Calculated properties

Task: estimate the DFT (r2SCAN) result for interstitial tantalum atom at the Frank partial dislocation bounding an extrinsic stacking fault in Si (Fd-3m, no. 227) (Burgers vector 1/3⟨111⟩, line along ⟨110⟩, fault plane (111), core structure: 5/7 ring, with every atom fourfold, one defect per 15.4 Å of line).
Answer: shortest interatomic distance from Ta in the bulk crystal (charge state 0) 2.45 Å, Lowdin charge of Ta, bulk defect in charge state 0 0.03 e, Hirshfeld μ(Ta), bulk site, charge state 0 0.33 μ_B and relaxation volume in the bulk, charge state 0 6.5 Å³